DFT results

- atomic hydrogen on the bare Nb(110) surface, adsorbate density 0.81 nm^-2: RPBE shortest H-Nb bond length between adsorbate and surface 2.04 Å